Computed values

compound; case; method; remark; result
180° DW on (11-20) in wurtzite-type SiC; the armchair inversion boundary, at -4% biaxial strain across the polar axis; r2SCAN+rVV10; not checked against measurements; "E_DW 658.7 mJ/m²; activation energy per unit area for moving the entire domain wall one step 728.8 mJ/m²; E_c for barrierless motion of the whole domain wall (0 K) 46 MV/cm; ΔP between the adjacent domains 420.6 μC/cm2"
R3c-LiNbO3, 180° wall on (10-10); the X wall, at -2% biaxial strain across the polar axis; PBEsol; not checked against measurements; "E_DW 174.8 mJ/m²; activation energy per unit area for moving the entire domain wall one step 27.2 mJ/m²; ΔP between the adjacent domains 169.0 μC/cm2"